r2SCAN predicts that Ta₁₁TcGe₂₄ in C222 has a net magnetization of 0.00 Bohr magnetons per atom.

r2SCAN+rVV10 gives Tl₂YSb₄O₁₂Cl in Cm a formation energy from the elements of -1.73 eV atom⁻¹.